Calculated properties

ZnFeIn2Ga2O7N (space group Cm) by r2SCAN+U → formation energy -1.63 eV/atom
Mn3Fe9O16 (space group Pm) by r2SCAN+U → formation energy -1.76 eV/atom
Zr3Co3Ge2P (space group P-62m) by r2SCAN meta-GGA → formation energy -0.78 eV/atom
Co4Pt3Sb (space group R-3m) by r2SCAN meta-GGA → formation energy 0.03 eV/atom
Fe2AlO4 (space group C2/c) by r2SCAN+U → formation energy -2.24 eV/atom
Al2B (space group R-3m) by r2SCAN meta-GGA → formation energy 0.03 eV/atom
BiFeInTe4 (space group P3m1) by r2SCAN+rVV10 → formation energy -0.21 eV/atom
MgGe2Se5 (space group C2221) by r2SCAN+rVV10 → formation energy -0.58 eV/atom
Fe3Ge (space group P63/mmc) by r2SCAN meta-GGA → formation energy -0.06 eV/atom
CuZnSn (space group F-43m) by r2SCAN meta-GGA → formation energy -0.01 eV/atom
orthorhombic FeGaO3 by r2SCAN+U → formation energy -1.93 eV/atom
ZnAl2SiO6 (space group Imma) by r2SCAN meta-GGA → formation energy -2.89 eV/atom
RaAg2Au4 (space group C2/m) by r2SCAN meta-GGA → formation energy -0.30 eV/atom
NaHg4SbTe3 (space group P-43m) by r2SCAN meta-GGA → formation energy -0.27 eV/atom
MgTa2Mn (space group P4/nmm) by r2SCAN meta-GGA → formation energy -0.04 eV/atom
K2Zn3Po4 (space group P-4m2), non-spin-polarized by r2SCAN meta-GGA → formation energy -0.56 eV/atom